Computed values

Q: What does PBEsol give for the neutral Pt vacancy in Pt2CuZn in P4/mmm, #123 (relative to the pure elements, supercell of 32 atoms)?
A: The formation energy is 1.72 eV.

Q: What does r²SCAN give for CaCd2SbBr3 in P4/mmm, #123?
A: The computed band gap is 0.00 eV.